Crystal; Symmetry; Theory; Volume [Å^3/atom]
CuZn₅; Pmma; r2SCAN; 13.4